Calculated properties

| Compound | Case | Functional | Remark | Parent-crystal ΔE vs. bulk monoclinic (P21/c) [meV per cation] |
|---|---|---|---|---|
| freestanding (001)-oriented ZrO2 thin film 4 cation layers thick, cut from the ferroelectric orthorhombic Pca2_1 phase | polar axis: c, substitution: O → 2 F, substitutions per face per cell: 2, cell area: 27 Å², face labels: by as-cut polarization | PBEsol on r2SCAN+rVV10 geometries | not checked against measurements | 52.3 |
| a free-standing (101) film of 8 cation layers cut from polar orthorhombic (Pca21) HfO2 | polar axis c, 1×2 cell, with 3 × (OH⁻ added on the positive face and H⁺ added on the negative face) per 73 Å² cell | PBEsol on r2SCAN+rVV10 geometries | not checked against measurements | 60.0 |
| a free-standing (001) film of 7 cation layers cut from polar orthorhombic (Pca21) Hf0.5Zr0.5O2 | polar axis c, Hf and Zr in alternate planes, bare, faces named by its polarization as cut | r2SCAN on r2SCAN+rVV10 geometries | not checked against measurements | 55.3 |